Calculated properties

* Pb5SnS6 (space group C2/m): PET-OMat-S (machine-learned potential) volume per atom 26.7 Å³/atom
* SiGeTeS3 (space group P2), m/n superlattice, m = 2, n = 2: DFT (PBE) average nearest-neighbor distance around Si (CN = 3) 2.157 Å, average nearest-neighbor distance around Ge (CN = 3) 2.271 Å